With PBE, we obtain for NbVO4 (P21) (magnetic moments reversed on every other (001) plane) a calculated band gap Eg of 0.00 eV.
With PBE, we obtain for wurtzite boron nitride an average high-frequency dielectric constant of 4.607. Experiment gives BN (phase not stated) an electronic permittivity of 4.5.
With r2SCAN, we obtain for WO3 (tungsten trioxide) (P-421m) (ε_biax = -1.2% in the (001) plane) a lattice parameter a of 7.500 Å, a c lattice constant of 3.955 Å, a ρ of 6.923 g cm⁻³, a mean NN distance of 1.797 Å, a shortest O–neighbor distance in the first coordination shell of 1.759 Å and a maximum first-shell O–neighbour separation r_max of 1.960 Å. In experiments on unstrained WO3 (P21/c), the density is 7.16 g/cm³ (crystalline, approximate).
Calculations on PtGe2Se3 (Immm) with SevenNet-l3i5 (machine-learned potential) yield an E_f of -0.12 eV/atom.